Within optB86b-vdW, ScHf4Ti (Amm2) ((100) biaxial strain, ε = +2.4%) is found to have a DOS within ~0.2 eV of E_F of 0.776 states/eV per atom.
RbSiH2 (C2) was studied in mBEEF, where its formation energy per atom equals -0.18 eV atom⁻¹.
ReFe4 (I4/mmm) was studied in DFT-PBEsol, where its DOS within ~0.2 eV of E_F equals 0.779 states/eV per atom, its degree of spin polarisation around E_F equals 1.71 %, its Voigt–Reuss–Hill shear modulus equals 106.5 GPa, its Young's modulus (Voigt–Reuss–Hill average) equals 278.5 GPa, its single-crystal elastic constant C11 equals 320.1 GPa and its single-crystal elastic constant C12 equals 179.4 GPa.
Within PET-OMAD-S (machine-learned potential), YInGe2O7 (C2) (-2% biaxial strain in the (001) plane) is found to have a volume of 13.2 Å^3/atom.